Calculated properties

* AlErB2O6 (space group R-3): GGA-PBEsol elastic stiffness c44 71.82 GPa, maximum site-projected spin moment 2.846 μ_B, Poisson's ratio (Hill) 0.296, longitudinal sound speed in the polycrystalline material 7.313 km s⁻¹, polycrystalline transverse sound velocity 3.935 km s⁻¹, Debye temperature from elastic constants 614.2 K
* Cu5AgRu2 (space group P3m1): PET-OMat-S (machine-learned potential) elastic stiffness c44 43.54 GPa, Poisson's ratio (Hill) 0.344, longitudinal sound speed in the polycrystalline material 4.932 km s⁻¹, polycrystalline transverse sound velocity 2.403 km s⁻¹, Debye temperature from elastic constants 339.9 K